DFT results

According to HSEsol, the (001) surface of RhAsP (P21/c) (11.0 Å film) has a work function of 5.06 eV.
According to HSEsol, a (1 1 0)-oriented monoclinic ZnCsI$_{3}$ surface (C2/m) (film thickness 8.2 Å) has a calculated band gap of 4.41 eV.
According to PET-OMat-S (machine-learned potential), the (100) surface of CaRh2Ge2 (P4/nmm) (6.3 Å film) has a surface energy of 1.05 J/m2.
At the TPSS level, a Hf atom occupying a Ti lattice site (7-fold site) in tetragonal Ti$_{5}$Te$_{4}$ (I4/m) (1 of 15 replaced) (remark: doubtful: it includes the strain energy of another functional's geometry) shows a substitution energy of 0.18 eV.
At the r2SCAN level, the neutral Pb vacancy (9-fold site) in orthorhombic Pb$_{3}$Sr$_{5}$F (Fmmm) (36 atoms per supercell, pure elements as reference) shows a formation energy of 1.18 eV.
At the PBEsol level, a W atom occupying a Ta lattice site in triclinic Ta$_{2}$Cr$_{2}$C$_{3}$ (P-1) (1 of 10 replaced) shows a density of states within about 0.4 eV of the Fermi level of 0.510 states/eV per atom.
According to PBEsol, an Al atom occupying a Co lattice site (site 3 of 3) in rhombohedral Co$_{3}$TeO$_{6}$ (cobalt orthotellurate) (R3) (1 of 12 replaced) (remark: not the ground state) has a lattice constant a of 5.116 Å, a lattice constant c of 13.80 Å, a mean distance from the doped site to its 6 nearest neighbours of 1.950 Å and a change in volume per atom of -0.358 %.
According to PBEsol, ScGaIn2N4 (Pm) (remark: doubtful) has a static dielectric constant of 12.6.
According to HSE06, a (10-10)-oriented hexagonal Y$_{3}$CBi surface (P6$_{3}$/mmc) (film thickness 5.8 Å) has a density of states within about 0.2 eV of the Fermi level of 0.387 states/eV per atom.
According to r2SCAN, a (1 1 0)-oriented tetragonal NiRu$_{4}$Hf$_{5}$ surface (P4/mmm) (film thickness 4.5 Å) (remark: doubtful) has a density of states within about 0.2 eV of the Fermi level of 0.553 states/eV per atom.
At the PBEsol level, the (10-11) surface plane of rhombohedral Ba$_{2}$N (dibarium nitride) (R-3m) (film thickness 10.1 Å) shows a density of states within about 0.2 eV of the Fermi level of 0.550 states/eV per atom.
At the HISS level, orthorhombic CsBF$_{4}$ (cesium fluoborate) (Pnma) shows a calculated smallest direct gap of 10.96 eV.
At the r2SCAN level, an Ag atom occupying a Ti lattice site in tetragonal MoTi$_{2}$Sb (P4/mmm) (1 of 16 replaced) shows a substitution energy of 2.07 eV.
According to r2SCAN+rVV10, a (1 0 0)-oriented tetragonal GaNi$_{7}$As$_{2}$ surface (I4/mmm) (film thickness 7.2 Å) (remark: doubtful: the cells may differ in a second way, such as a distortion that only some of them made, so their differences needn't come from the stated change) has a work function of 4.74 eV.
At the optPBE-vdW level, a neutral Hf vacancy in Hf2Pt9Bi (P4/mmm) (24-atom cell) shows a density of states within about 0.4 eV of the Fermi level of 0.553 states/eV per atom.
According to PBEsol, triclinic NiCoLa$_{2}$O$_{5}$ (P-1) (remark: doubtful) has a volume of 12.1 Å³/atom.